A gain peak (mostly the umbrella of CH3 bonded to Si; the higher in wavenumber of 2 such) in the infrared difference spectrum (after less before, reacting groups only, field normal to the surface, 20 cm-1 line width) of the step SiMe3Cl → SiMe3* + Cl* on bare α-Al2O3(0001) (1.4 nm² cell) was studied in r2SCAN+rVV10 (remark: not checked against measurements; other bonds also changed, which the equation doesn't show; the product may have lower forms), where its IR intensity gained per cell (single-line equivalent at equal height) equals 11 km/mol.

Within r2SCAN+rVV10, a gain peak (mostly the antisymmetric C-H stretch of CH3 bonded to C) in the infrared difference spectrum (after less before, reacting groups only, field normal to the surface, 20 cm-1 line width) of the step Si-H* + Mo(NtBu)2(NMe2)2 → Si-Mo(NtBu)2(NMe2)* + HNMe2 on H-saturated Si(100)-2×1 (two H per dimer, one on each Si) (1.2 nm² surface cell) (remark: not checked against measurements; the product may have lower forms) is found to have an IR intensity gained per cell (single-line equivalent at equal height) of 24 km/mol.

A gain peak (mostly the N-H stretch of hydrogen-bonded NH bonded to two B and Si) in the infrared difference spectrum (after less before, reacting groups only, field normal to the surface, 20 cm-1 line width) of the step N-H* + B2H6 → N-B2H5* + H2 on β-Si3N4(0001) with 6.0 NH2 and 6.0 NH per nm² (1.5 nm² cell) was studied in r2SCAN+rVV10 (remark: not checked against measurements; the product may have lower forms), where its IR intensity gained per cell (single-line equivalent at equal height) equals 75 km/mol.

Within r2SCAN+rVV10, a gain peak (mostly the O-H stretch of OH bonded to Si; the higher in wavenumber of 2 such) in the infrared difference spectrum (after less before, reacting groups only, field normal to the surface, 20 cm-1 line width) of the step O-H* + O-Ru(C5H5)* → (O)2Ru* + CpH (earlier: RuCp2 binds at O-H and loses Cp as CpH) on amorphous SiO2 with 4.1 OH per nm² (1.5 nm² cell) (remark: not checked against measurements; one small patch, and a learned potential made the glass; the product may have lower forms) is found to have an IR intensity gained per cell (single-line equivalent at equal height) of 10 km/mol.

Within r2SCAN+rVV10, a gain peak (mostly the C-H stretch of CH2 bonded to C and two Ru) in the infrared difference spectrum (after less before, reacting groups only, field normal to the surface, 20 cm-1 line width) of the step ZnEt2 → ZnEt* + Et* on Ru(0001), with a quarter layer of O in hcp hollows (2×2) (1.0 nm² cell) (remark: not checked against measurements; the product may have lower forms) is found to have an IR intensity gained per cell (single-line equivalent at equal height) of 2.5 km/mol.

A gain peak (mostly the umbrella of CH3 bonded to N) in the infrared difference spectrum (after less before, reacting groups only, field normal to the surface, 20 cm-1 line width) of the step SiMe3(NMe2) → SiMe3* + NMe2* on clean MgO(100) slab (1.4 nm² surface cell) was studied in r2SCAN+rVV10 (remark: not checked against measurements; the product may have lower forms), where its IR intensity gained per cell (single-line equivalent at equal height) equals 8.0 km/mol.

A gain peak (mostly the C-H stretch of CH bonded to two C and Ru) in the infrared difference spectrum (after less before, reacting groups only, field normal to the surface, 20 cm-1 line width) of the step RuCp2 → Ru(C5H5)* + C5H5* on Ir(111), with a quarter layer of O in fcc hollows (2×2) (1.0 nm² cell) was studied in r2SCAN+rVV10 (remark: not checked against measurements; the product may have lower forms), where its IR intensity gained per cell (single-line equivalent at equal height) equals 1.8 km/mol.

Within r2SCAN+rVV10, a gain peak (mostly the symmetric C-H stretch of CH3 bonded to Si) in the infrared difference spectrum (after less before, reacting groups only, field normal to the surface, 20 cm-1 line width) of the step O-H* + SiMe3(NMe2) → O-SiMe3* + HNMe2 on O-capped TiN(111), 1 ML O at next-layer N sites, H on one O in three (0.9 nm² surface cell) (remark: not checked against measurements; an idealized termination; the product may have lower forms) is found to have an IR intensity gained per cell (single-line equivalent at equal height) of 27 km/mol.

Within r2SCAN+rVV10, a gain peak (mostly the symmetric C-H stretch of CH3 bonded to C; the lower in wavenumber of 2 such) in the infrared difference spectrum (after less before, reacting groups only, field normal to the surface, 20 cm-1 line width) of the step O-H* + GaEt3 → O-GaEt2* + C2H6 on (-111) facet of monoclinic HfO2 hydroxylated to 2.3 terminal and 2.3 bridging OH sites per nm² (1.3 nm² surface cell) (remark: not checked against measurements; the product may have lower forms) is found to have an IR intensity gained per cell (single-line equivalent at equal height) of 27 km/mol.

A gain peak (mostly the O-H stretch of hydrogen-bonded OH bonded to Si; the highest in wavenumber of 3 such) in the infrared difference spectrum (after less before, reacting groups only, field normal to the surface, 20 cm-1 line width) of the step O-H* + HfCl4 → O-HfCl3* + HCl on 4H-SiC(0001) passivated with one OH group per surface silicon (1.0 nm² surface cell) was studied in r2SCAN+rVV10 (remark: not checked against measurements; an idealized termination; the product may have lower forms), where its IR intensity gained per cell (single-line equivalent at equal height) equals 17 km/mol.

Within r2SCAN+rVV10, a gain peak (mostly the O-H stretch of weakly hydrogen-bonded OH bonded to two Zn) in the infrared difference spectrum (after less before, reacting groups only, field normal to the surface, 20 cm-1 line width) of the step O-H* + MoO2Cl2 → O-MoO2Cl* + HCl on amorphous InGaZnO4 with 6.9 OH per nm² (1.2 nm² cell) (remark: not checked against measurements; one small patch, and a learned potential made the glass; the product may have lower forms) is found to have an IR intensity gained per cell (single-line equivalent at equal height) of 48 km/mol.

Within r2SCAN+rVV10, a gain peak (mostly the symmetric Si-H stretch of SiH3 bonded to Si) in the infrared difference spectrum (after less before, reacting groups only, field normal to the surface, 20 cm-1 line width) of the step Si2H6(g) → SiH3* + SiH3* (at the two atoms of one dimer (bare Si and bare Si)) on otherwise hydrogen-passivated Si0.75Ge0.25(001)-2×1 surface (2.4 nm² surface cell) (remark: not checked against measurements; the product may have lower forms) is found to have an IR intensity gained per cell (single-line equivalent at equal height) of 40 km/mol.

Within r2SCAN+rVV10, a gain peak (mostly the antisymmetric C-H stretch of CH3 bonded to N; the 3rd highest in wavenumber of 3 such) in the infrared difference spectrum (after less before, reacting groups only, field normal to the surface, 20 cm-1 line width) of the step N-H* + Hf(NMe2)4 → N-Hf(NMe2)3* + HNMe2 on AlN(10-10) surface with each top-layer Al capped by one NH2 and each top-layer N by one H (0.9 nm² surface cell) (remark: not checked against measurements; noisy force constants; the product may have lower forms) is found to have an IR intensity gained per cell (single-line equivalent at equal height) of 110 km/mol.

Within r2SCAN+rVV10, a gain peak (mostly the antisymmetric stretch of H bonded to B and Si) in the infrared difference spectrum (after less before, reacting groups only, field normal to the surface, 20 cm-1 line width) of the step B2H6(g) → BH3* + BH3(g) (at the two atoms of one dimer (bare Si and bare Si)) on otherwise hydrogen-passivated Si0.25Ge0.75(001)-2×1 surface (2.5 nm² surface cell) (remark: not checked against measurements; the product may have lower forms) is found to have an IR intensity gained per cell (single-line equivalent at equal height) of 2.6 km/mol.

A gain peak (mostly the symmetric Si-H stretch of SiH3 bonded to Ge) in the infrared difference spectrum (after less before, reacting groups only, field normal to the surface, 20 cm-1 line width) of the step SiH4(g) → SiH3* + H* (at the two atoms of one dimer (bare Ge and bare Ge)) on otherwise Cl-passivated Ge(001)-(2×1) surface (2.6 nm² surface cell) was studied in r2SCAN+rVV10 (remark: not checked against measurements; the product may have lower forms), where its IR intensity gained per cell (single-line equivalent at equal height) equals 11 km/mol.

A gain peak (mostly the symmetric C-H stretch of CH3 bonded to Si) in the infrared difference spectrum (after less before, reacting groups only, field normal to the surface, 20 cm-1 line width) of the step Si-H* + SiMe3(NMe2) → Si-SiMe3* + HNMe2 on Si0.5Ge0.5(100)-(2×1) at 1 ML H coverage (one H on each dimer atom) (1.2 nm² surface cell) was studied in r2SCAN+rVV10 (remark: not checked against measurements; one random arrangement of the alloy; the product may have lower forms), where its IR intensity gained per cell (single-line equivalent at equal height) equals 6.3 km/mol.